Computed values

formula  case  theory  remark  result
vapor-phase elimination of atomic F from C2F3Cl to give CFClCF  parent molecule: chlorotrifluoroethylene  PBE0-D3(BJ)//ωB97X-D3(BJ)  not checked against measurements  bond dissociation energy at 0 K 5.34 eV
isolated system of one neutral cobalt atom and one neutral palladium atom  lowest-lying state found, rV(r)/(Z_1Z_2) in atomic units  scalar-relativistic r2SCAN  not checked against measurements; r2SCAN's free Co atom has a configuration that isn't the lowest in CCSD(T)  screening function (0.9 Å apart) 0.00971; screening function (1 Å apart) 0.00663; screening function (1.1 Å apart) 0.00451; screening function (1.2 Å apart) 0.00302; screening function (1.3 Å apart) 0.00198; screening function (1.4 Å apart) 0.00126